{"compound": "breaking of the Si–N bond by aqueous HF plus H3O⁺ in a Si(OSiH3)2(NH2)-NHSiH3 cluster representing silicon oxynitride", "system": "3 additional explicit water molecules, 1 M preassociated etchant, alternative associative pathway, not the lowest path found", "method": "ωB97M-V/C-PCM//B3LYP-D4", "remark": "this method missed its lab check; ωB97M-V's Si-N barriers are far below those from measured etch rates", "Gibbs free energy barrier at 25 °C (largest rise from the reactants or any preceding minimum) [kJ/mol]": 56.0}